DFT results

According to ωB97M-V//ωB97X-D3(BJ), gaseous Mn(OH)(Me-amd) (name: (N,N'-dimethylacetamidinato)(hydroxo)manganese) (remark: not checked against measurements) has a first adiabatic ionization energy of 7.27 eV.
At the rev-vdW-DF2 level, SiH3CH3 on EtCp-covered Ni/Si-terminated NiSi(111) (1.9 EtCp per nm²) (1.54 nm² cell) shows a net charge of the adsorbed species by Bader analysis of -0.04 e, a Δφ on adsorption of 0.00 eV and a top harmonic vibrational frequency of the adsorbed species of 3012 cm⁻¹.
At the optB88-vdW//rev-vdW-DF2 level, atomic H adsorbed on Ir(111) precovered with 2.5 Me-amd per nm² (1.61 nm² cell, Me-amd: N,N'-dimethylacetamidinate) (remark: the same calculation in rev-vdW-DF2 missed its lab check on clean surfaces; the clean surface's cell may differ in width) shows a change in adsorbate binding energy from the clean surface (positive = weakened, negative = strengthened) of 0.01 eV.
At the HSE06 on r2SCAN geometries level, the As recoil in AlAs (space group F-43m) (bonded to 4 Al, 144-atom cell at 0 K, kicked about 3° off [111], 68° from pointing at a bonded neighbour, on a line that passes 2.1 Å from the Al atom 4.2 Å ahead, one trajectory after a recoil of 14.3 eV) (remark: not checked against measurements) shows a stored energy of the relaxed damage of 5.04 eV.
According to HSE06 on r2SCAN geometries, an O atom (bonded to 1 In and 3 Zn; 3.34 Å from the defect) at an O vacancy with one H 4.4 Å away (charge +1; as H on metal; the missing O was bonded to 2 Ga and 1 Zn; the metals nearest to the vacant site are Ga at 1.8 Å, Ga at 2.0 Å, Zn at 2.7 Å, Zn at 2.9 Å and Zn at 3.2 Å) in a-InGaZnO4 obtained at a quenching rate of 3 K ps⁻¹ (remark: such values missed their lab check; a learned potential made the glass) has a ¹⁷O C_Q of 0.89 MHz.
According to PBEsol on HSE06 geometries, B on C's site next to Be on C's site in C (space group Fd-3m) (charge 0, spin 1/2, about Cs symmetry, nucleus: Be with 3 C at 1.60 to 1.68 Å and 1 B at 2.03 Å, part of the defect, 1.68 Å from the atom with the most spin) (remark: probably depends on the cell's size) has a ⁹Be Fermi contact parameter of 0.66 MHz, an axial hyperfine constant (A∥ − a_iso)/2 of the ⁹Be nucleus of -2.52 MHz, an e²qQ/h (⁹Be) of 2.75 MHz and a net unpaired spin inside the atomic Voronoi polyhedron of 0.072 electrons.
According to r2SCAN, the silicon–zinc complex (Si_{Ga}–Zn_{Ga}) in β-Ga2O3 (space group C2/m) (in its lowest form at each charge) (remark: not checked against measurements) has a transition level ε(+/0) measured from the VBM of 0.09 eV, a dε(+1/0)/dP, referenced to the VBM of -5 meV/GPa and a d(EC − ET)/dp, +1/0 level of 50 meV/GPa.
According to RPBE//rev-vdW-DF2, CH3CHCHC on the mixed aluminum/ruthenium-terminated RuAl (110) surface (remark: the same calculation in rev-vdW-DF2 missed its lab check) has a ΔEf [CH4(g)/H2(g) reference] of 4.40 eV.
According to HSE06, F on O's site next to Y on Zr's site in ZrSiO4 (space group I41/amd) (charge +1, spin 1/2, about C1 symmetry, nucleus: Zr with 8 O at 2.07 to 2.31 Å, 2.2 Å from the atom with the most spin) has a quadrupolar coupling constant of ⁹¹Zr of -16.7 MHz, an asymmetry parameter η of 0.22, a net unpaired spin inside the atomic Voronoi polyhedron of -0.014 electrons, a s-orbital spin population in the atom's PAW sphere of -0.002 electrons, a local p-channel spin population (PAW-sphere projection) of -0.001 electrons and an integrated d spin density inside the atomic PAW sphere of -0.010 electrons.
At the ωB97M-V/SMD//B3LYP-D4 level, Si–N bond cleavage in water of the SiON model cluster Si(OSiH3)3–NHSiH3 by HF2⁻ accompanied by NH4⁺ (3 further explicit waters, etchant at 1 mol/L, its parts already together, associative path) (remark: this method missed its lab check; the change with temperature is unreliable; ωB97M-V's Si-N barriers are far below those from measured etch rates) shows an effective activation Gibbs energy at 80 °C (maximum rise above the lowest preceding minimum, reactants included) of 64.8 kJ/mol and a log10 of the per-bond transition state theory rate in s⁻¹ at 80 °C with 1 M preformed etchant complex of 3.3.
At the harmonic transition-state theory on r2SCAN+rVV10//rev-vdW-DF2 level, the surface reaction Mo(CH2CHCH2)4_ads → Mo(CH2CHCH2)3(CH2CHCH)_ads + H_ads on Mo(110) with 9.1 × 10¹⁴ cm⁻² of preadsorbed NH (1.75 nm² cell) (remark: the same calculation in rev-vdW-DF2 missed its lab check on clean surfaces' barriers; the layer rearranges into a higher form than its reference, and a lower one may exist; the layer has a lower arrangement that the search missed; a lower path may have been missed; may be too fast, as any rise to the separated fragments isn't counted) shows a log10 of the rate constant of the forward reaction in s⁻¹ at 200 °C of 4.3, a log10 of the rate constant of the forward reaction in s⁻¹ at 300 °C of 5.9 and a log10 of the rate constant of the forward reaction in s⁻¹ at 400 °C of 7.0.
According to LAK on r2SCAN geometries, a Zn atom (neighbours O at 1.95, 1.98 and 1.99 Å; H at 1.67 Å; nearest metal Zn at 3.00 Å; 1.67 Å from the defect) at an O vacancy holding one H (charge +1; as H on metal; the missing O was bonded to 1 In and 3 Zn; nearest metals Zn at 1.9 Å, Zn at 2.0 Å, In at 2.3 Å, Zn at 2.6 Å and Zn at 3.4 Å) in amorphous In-Zn oxide (In:Zn = 1:2) (remark: such values missed their lab check; a learned potential made the glass) has a C_Q (e²qQ/h) of ⁶⁷Zn of -7.7 MHz and an electric field gradient asymmetry parameter of 0.43.
At the r2SCAN level, the N recoil in Si2N2O (sinoite structure, axes c < b < a, bonded to 3 Si, 200-atom cell at 0 K, kicked about 3° off [010], 26° from pointing at a bonded neighbour, on a line that passes 0.6 Å from the N atom 2.8 Å ahead, one trajectory after a recoil of 27.1 eV) (remark: not checked against measurements) shows a stored energy of the relaxed damage of 7.34 eV.
At the HSE06 on r2SCAN geometries level, an In atom (bonded to 5 O; 3.51 Å from the defect) at interstitial H (charge +1; as a hydroxyl; nearest metals In at 2.7 Å, In at 2.8 Å, Zn at 2.8 Å, In at 2.9 Å and In at 3.1 Å) in amorphous InZnO_x (In/Zn = 2/1) (remark: such values missed their lab check, which had only other elements; a learned potential made the glass) shows a ¹¹⁵In NMR quadrupolar coupling parameter C_Q of -128 MHz.
According to RPBE//r2SCAN+rVV10, the clean rutile GeO2(110) surface after O → 2 Cl exchange at 5.6 O sites per nm² (1.07 nm² cell) (remark: a rebuilt layer, which a real surface needn't reach; sensitive to the slab's thickness) has a change in the vacuum level from the unmodified surface, with potentials aligned deep in the slab of -0.61 eV.
At the PBEsol level, layered hexagonal Zn0.67Mg0.33O with Y donors on 12.5% of the cation sublattice and compensating metal-site vacancies on 6.25% of it, flat layers imposed (stress-free, one quasi-random Zn23Mg16Y6O48 cell) (remark: not checked against measurements) shows an energy difference from the wurtzite phase, E − E_wurtzite of 17.2 meV per formula unit.